Calculated properties

Formula & Space group & Case & Functional & Result \\
\hline
CGaTa2 & R3m & - & SevenNet-0 (machine-learned potential) & ΔEf -0.5 eV/atom \\
B4HfNb2 (0 1 0) surface & Immm & 8.3 Å film & DFT-PBEsol & WF 4.4 eV \\
AsGa5P4 (1 0 0) surface & I-4m2 & 3.9 Å film & DFT-HSE06 & ionisation energy 5.9 eV \\
TaTi7Si7Ge & Pm & neutral Si vacancy (site 3 of 7), 32-atom cell & DFT-PBEsol & mean outward relaxation of the nearest neighbours around the defect -0.012 angstrom; maximum change in position of a host atom 0.055 angstrom \\